1. VW2CN2 (P3m1): PBE DOS within ~0.2 eV of E_F 0.342 states/eV per atom
2. double perovskite La2CrFeO6 (R-3), -3% uniaxial strain along [0001]: PBE (remark: not the ground state) DOS within ~0.2 eV of E_F 0.617 states/eV per atom, spin polarization near the Fermi level 15.65 %, largest on-site spin moment 3.813 μB, ΔE vs. the undeformed cell 7.302 meV/atom, uniaxial stress σ (positive in tension) -6.172 GPa